First-principles data

Q: What does DFT (r2SCAN) give for the (100) surface of Rb2MgClBr3 in Immm (10.0 Å film)?
A: The ionisation energy is 5.85 eV.

Q: What does DFT (PBEsol) give for a thin (100)-oriented layer of Al₂Hf₃ (roughly 11 Å in thickness, outermost Al sites occupied by In)?
A: The calculated electronic band gap is 0.00 eV.

Q: What does DFT (r2SCAN) give for Vac_Ni× in NiMgSi in No. 139 (relative to the pure elements, supercell of 30 atoms)?
A: The E_form is 1.16 eV.

Task: estimate the MS2 result for Vac_La× (next to 3 Ag and 10 Mg) in AgPtLa₂Mg₄ in No. 38 (relative to the pure elements, supercell of 32 atoms) (remark: doubtful: it includes the strain energy of another functional's geometry).
Answer: E_form 2.16 eV